Computed values

Within GGA-PBEsol, Cu6InSn (P-6m2) is found to have a resistivity ρ at 300 K of 6.7 μΩ cm.